| Compound | Space group | Functional | Result |
|---|---|---|---|
| NiPt | Pmma | DFT-r2SCAN | Ni–Pt nearest-neighbor distance 2.60 angstrom |
| Ba$_4$AgBi | No. 15 | DFT-r2SCAN | Ba–Ag nearest-neighbor distance 3.33 angstrom; Ba–Bi nearest-neighbor distance 3.63 angstrom |
| V2Mo | C2/m | DFT-r2SCAN | minimum V–V interatomic distance 2.56 angstrom; V–Mo nearest-neighbor distance 2.59 angstrom |
| Mg3(AsO4)2·8H2O | C2/m | r2SCAN+rVV10 | H–O nearest-neighbor distance 0.98 angstrom; As–O nearest-neighbor distance 1.68 angstrom; Mg–O nearest-neighbor distance 2.02 angstrom |